Computed values

MACE-MPA-0 (machine-learned potential) predicts that WZrSi4 in P2 (remark: without LO-TO splitting) has a highest zone-center phonon of 390 cm⁻¹. PBEsol predicts that half-Heusler MgCuSb in F-43m (-0.75% biaxial strain in the (001) plane) (remark: without LO-TO splitting) has a highest zone-center phonon of 224 cm⁻¹.